Simulation summary

r2SCAN+SOC run on GaIn₁₂Sn₃ (No. 123), neutral indium vacancy (VIn) (site 3 of 5), 32-atom simulation cell finished: average DOS within approximately ±0.4 eV of the Fermi level = 0.469 states/eV per atom
DFT-PBEsol run on Bi₄Te₃ (No. 12) finished: a-axis length = 7.670 Å, b = 4.445 Å, c-axis length = 14.10 Å, calculated density = 8.557 g/cm³, mean nearest-neighbour (NN) spacing = 3.092 Å, average distance from Bi to its 3 nearest neighbors = 3.065 Å [experimental value: Bi4Te3 (pilsenite, R-3m): density 8.45 g/cm³]
DFT-r2SCAN run on (100) CuFeO₃SSr₂ surface (No. 129), thickness t = 9.6 Å finished: mean nearest-neighbour (NN) spacing = 2.149 Å, slab thickness d between the centres of the outermost atoms = 8.106 Å, shortest interatomic distance d_min = 1.844 Å
DFT-HSE06 run on (100) Br₅Cs₂Ni surface (No. 107), thickness t = 15.0 Å finished: IP = 6.79 eV
PET-OMAD-S (machine-learned potential) run on W2Mo2Se3Te5 (P3m1), neutral W-on-Mo antisite (site 1 of 2), 36-atom cell, from the pure elements (remark: doubtful: it includes the strain energy of another functional's geometry) finished: defect formation enthalpy ΔH_f = 0.51 eV
HISS run on Mg2Zn6S2Te5I (Cm), far pair (remark: doubtful) finished: calculated largest spacing between adjacent energy levels near the Fermi level = 1.930 eV
DFT-PBEsol run on Fe₄MnNi₄Pd (No. 99), cobalt dopant on a nickel site (CoNi) (site 3 of 4), dopant: Co, 25% finished: average DOS within approximately ±0.4 eV of the Fermi level = 1.010 states/eV per atom, spin polarization ratio near the Fermi energy = -32.03 %, net magnetic moment of the simulation cell (spin only) = 17.77 Bohr magnetons, largest atomic spin magnetic moment = 3.249 Bohr magnetons
DFT-r2SCAN run on AuIn₃Pd₅ (No. 193) finished: a-axis length = 7.913 Å, c-axis length = 5.642 Å
DFT-r2SCAN run on Al₂MoN₄W (No. 156), carbon dopant on a nitrogen site (CN) (next to 4 Al), substitution level 1/16 finished: a-axis length = 3.045 Å, c-axis length = 11.23 Å, ⟨d_NN⟩ (dopant site, 4-fold coordination) = 1.864 Å, relative change in volume per atom = 1.318 %
DFT-PBEsol run on (100) FSSm surface (No. 129), thickness t = 7.7 Å finished: work function = 5.57 eV
PBEsol+DMFT run on InV₂ (No. 139) finished: largest persistent d-electron local moment in the paramagnet = 0.292 Bohr magnetons, largest instantaneous d-electron local moment = 1.940 Bohr magnetons, quasiparticle mass enhancement = 1.382
DFT-PBEsol run on Ca₃FeN₃ (No. 176), neutral calcium interstitial (Caᵢ), 28-atom simulation cell finished: average DOS within approximately ±0.4 eV of the Fermi level = 0.359 states/eV per atom, net magnetic moment of the simulation cell (spin only) = 0.000 Bohr magnetons, largest atomic spin magnetic moment = 2.513 Bohr magnetons
DFT-PBEsol run on Al₃Dy, slab model of the (111) surface, ≈7 Å thick, Dy → La substitution at the outermost Dy sites finished: work function = 3.10 eV
DFT-r2SCAN run on H₃LiO₆Si₂ (No. 43) finished: calculated density = 2.265 g/cm³, mean nearest-neighbour (NN) spacing = 1.380 Å, a-axis length = 15.16 Å, b = 18.14 Å, c-axis length = 6.916 Å
DD-r2SCANH run on Al₃N₇Sc₃Y (No. 8) finished: calculated largest spacing between adjacent energy levels near the Fermi level = 1.717 eV, calculated energy gap between occupied and unoccupied states = 1.717 eV
optPBE-vdW run on AgAlCu (No. 11) (remark: doubtful: it includes the strain energy of another functional's geometry) finished: enthalpy of formation = -0.07 eV per atom
DFT-r2SCAN run on ScPd2Cu (P4/mmm), Zn substituting for Cu, 1 in 8 finished: substitution energy = 0.14 eV
DFT-r2SCAN run on (110) BaHg₂ surface (No. 74), thickness t = 8.6 Å finished: work function = 2.79 eV
DFT (LDA) run on (100) SSbU surface (No. 129), thickness t = 6.0 Å finished: net spin moment = 0.73 μ_B/atom
r2SCAN+rVV10 run on Al₄Co₂TaTi (No. 25), molybdenum dopant on a tantalum site (MoTa), substitution level 1/4 finished: substitution energy = -0.19 eV
HISS run on (100) MoTi₄ surface (No. 87), thickness t = 7.2 Å finished: average DOS within approximately ±0.2 eV of the Fermi level = 0.801 states/eV per atom
DFT-PBEsol run on Sc2Au3In (P-3m1) finished: bulk modulus K = 114 GPa
DFT-HSE06 run on Pb4SnSSe4 (C2/m), (100) surface, 12.3 Å film finished: calculated E_g^dir = 1.278 eV
DFT (LDA) run on (112̄0) BiN₂Sc₄Sn surface (No. 187), thickness t = 5.0 Å (remark: doubtful: it includes the strain energy of another functional's geometry) finished: surface energy σ = 1.56 J m⁻²